Simulation summary

We ran DFT-PBEsol on the (010) surface plane of MgSe$_{2}$ (space group C2/m) (t$_{film}$ = 8.9 Å) and found that its CBM depth below vacuum is 4.84 eV. When the point defect V$_{\mathrm{Si}}^{0}$ (next to 1 Nb, 4 Si and 3 Ti) in TiNbSi$_{4}$ (space group C2/m) (vs. pure elements, 36 atoms/cell) is calculated with WC (remark: doubtful: it includes the strain energy of another functional's geometry), the defect formation enthalpy ΔH$_{f}$ is 0.75 eV. When the (100) surface plane of BaAu$_{2}$P$_{4}$ (space group Fddd) (t$_{film}$ = 4.9 Å) is calculated with PET-OMAD-S (machine-learned potential), the γ$_{surf}$ is 0.78 J/m2. When Sn2Ge3C (space group P3m1) is calculated with DFT-PBEsol, the E$_{form}$ is 0.41 eV/atom. When the (110) surface plane of CaZn (space group Pm$\bar{3}$m) (t$_{film}$ = 10.2 Å) is calculated with DFT-r2SCAN, the density of states within about 0.2 eV of the Fermi energy is 0.769 states/eV per atom. We ran DFT-r2SCAN on Mn substituting for W (next to 6 Si, 2 Ti and 4 W) in W2Ti3V3Si8 (space group Pmm2) (1 in 4) and found that its substitution energy is 0.06 eV. We ran DFT-r2SCAN on a neutral Ir-on-Si antisite in LaIr2GeSi (space group I4mm) (25-atom cell) and found that its average outward displacement of the defect's nearest neighbors is 0.041 Å and its maximum displacement of a host atom from its unrelaxed position is 0.099 Å. When the point defect Ge$_{\mathrm{Ga}}^{0}$ in Fe$_{5}$GaGe$_{2}$ (space group I4/mmm) (32-atom simulation cell) is calculated with DFT-r2SCAN, the density of states within about 0.4 eV of the Fermi energy is 0.774 states/eV per atom, the DOS spin polarization near E$_{F}$ is -50.31 %, the net magnetic moment of the simulation cell (spin only) is 41.3 Bohr magnetons and the max. atomic spin moment m$_{s}$ is 2.671 Bohr magnetons. When As3PSe6 (space group Cm) is calculated with rev-vdW-DF2 (remark: doubtful), the average electron effective mass is 0.11 m_e. When Hf$_{3}$ZrZn$_{2}$In$_{5}$ (space group Pm) is calculated with PET-OMat-S (machine-learned potential), the G$_{VRH}$ is 48.58 GPa, the E$_{Hill}$ is 123.4 GPa, the ω$_{max}$(Γ) of the simulation cell is 199.4 cm^-1, the ΔE$_{mix}$ vs. P2/m Zr$_{4}$Zn$_{2}$In$_{5}$ and P2/m Hf$_{4}$Zn$_{2}$In$_{5}$ is 1.419 meV atom⁻¹, the polycrystalline Poisson's ratio ν (Hill average) is 0.270 and the longitudinal sound velocity v$_{l}$ (polycrystalline) is 4.006 km/s. We ran TASK on the point defect Au$_{\mathrm{Si}}$ in alpha-cristobalite SiO$_{2}$ (space group P4$_{1}$2$_{1}$2) (x_Au = 25%) and found that its net magnetic moment of the simulation cell (spin only) is 0.999 Bohr magnetons and its max. atomic spin moment m$_{s}$ is 0.214 Bohr magnetons. We ran DFT-PBEsol on the point defect V$_{\mathrm{Ru}}^{0}$ (14-fold site) in Ru$_{2}$RhNi$_{2}$Al$_{5}$ (space group P4mm) (vs. pure elements, 40 atoms/cell) and found that its defect formation enthalpy ΔH$_{f}$ is 1.44 eV. We ran BLYP on NbMo$_{2}$Ir (space group Ama2) and found that its density of states within about 0.4 eV of the Fermi energy is 1.060 states/eV per atom. We ran r2SCAN+D3(BJ)-ATM on the point defect V$_{\mathrm{Cl}}^{0}$ (site 2 of 2) in Rb$_{4}$HCl$_{2}$Br (space group P2/m) (32-atom simulation cell) and found that its net magnetic moment of the simulation cell (spin only) is 1 Bohr magnetons and its max. atomic spin moment m$_{s}$ is 0.017 Bohr magnetons. We ran DFT-PBEsol on an ultrathin sheet of LiCrBr$_{4}$ and found that its ionization potential (IP) is 6.05 eV. When the (010) surface of CaIr2B2 (space group Fddd) (9.2 Å film) is calculated with DFT-PBEsol, the WF is 4.53 eV. We ran r2SCAN+D3(BJ) on ZrSSe (space group Cm) and found that its E$_{form}$ is -1.72 eV/atom. We ran r2SCAN+D3(BJ) on Zr$_{2}$SeTe$_{2}$S (space group Cm) and found that its average bond length from Te to its 3 closest atoms is 2.915 Å and its average bond length from S to its 3 closest atoms is 2.550 Å. We ran SOGGA on Co$_{3}$NiPt$_{4}$Se$_{16}$ (space group P1) and found that its density of states within about 0.4 eV of the Fermi energy is 0.375 states/eV per atom. We ran DFT (LDA) on the (11$\bar{2}$0) surface plane of Ta$_{2}$CN (space group P3m1) (t$_{film}$ = 8.1 Å) and found that its density of states within about 0.2 eV of the Fermi energy is 0.448 states/eV per atom. We ran DFT-PBEsol on a (001) film of SrPd5Bi2 (about 12 Å thick (on the ordered crystal's own axes), with Pb for the outermost Bi) and found that its density of states within about 0.2 eV of the Fermi energy is 0.818 states/eV per atom. When TaNb$_{2}$VC$_{2}$ (space group P3m1) is calculated with mBEEF, the calculated energy band gap is 0.00 eV. When Li2IrI5Br (space group Cm) is calculated with MACE-MPA-0 (machine-learned potential) (remark: doubtful: it includes the strain energy of another functional's geometry), the ΔE$_{mix}$ vs. P$\bar{3}$1m Li$_{2}$IrBr$_{6}$ and P$\bar{3}$1m Li$_{2}$IrI$_{6}$ is 1.629 meV atom⁻¹. We ran optB86b-vdW on Sc$_{3}$In$_{2}$AlN$_{6}$ (space group P2/m) and found that its calculated maximum gap around the Fermi energy is 0.972 eV and its calculated energy gap between occupied and unoccupied states is 0.972 eV.